DFT results

Calculations on NaLaSn2O6 (space group Amm2) with r²SCAN yield a calculated minimum direct band gap of 2.965 eV.
Calculations on Sn3GeO4 (space group Cm) (-1% uniaxial strain along [001]) with rev-vdW-DF2 yield a calculated E_gap of 0.5 eV.